DFT results

| formula | space group | functional | cell volume per atom [Å^3/atom] |
|---|---|---|---|
| AgNaSn2Cl6 | R3 | PET-MAD-S 1.6 (machine-learned potential) | 29 |